grain-boundary Co in fcc Ir, S11 (113)[1-10] symmetric tilt boundary, Γ = 1/0.86 atoms/nm² by DFT-r2SCAN (remark: not checked against measurements; may not be fully relaxed) -> free-surface segregation energy from a substitutional site in bulk Ir (negative if bound) (solute left where the cleavage finds it) -0.28 eV